Computed values

Q: What does rev-vdW-DF2 give for boron adatom on the (211) surface of iridium?
A: The d_min(B–Ir), adsorbate B to surface Ir is 2.09 angstrom.